First-principles data

compound  space group  theory  G-modulus [GPa]  E [GPa]  measured
CoNi  R-3m  DFT (r2SCAN)  100  261  CoNi (fcc, Fm-3m): shear modulus 69.6 GPa, Young's modulus 183.4 GPa (tensile test)
La4Si2O7Se3  I41/amd  DFT (r2SCAN)  47  123  -
Ni$_{5}$Pt$_{10}$CuZn$_{3}$Al  Pm  DFT (r2SCAN)  83  221  -
V$_{2}$O$_{5}$·3H$_{2}$O  C2  r2SCAN+rVV10  14  37  -
Sr$_{2}$BiI  R$\bar{3}$m  r2SCAN+rVV10  15  37  -
C54 TiGe$_{2}$  -  DFT (PBEsol)  94  225  -
HfTi$_{3}$C$_{3}$N  Pm  DFT (r2SCAN)  202  483  -
CuV$_{2}$O$_{5}$  P1  DFT (r2SCAN)  49  131  -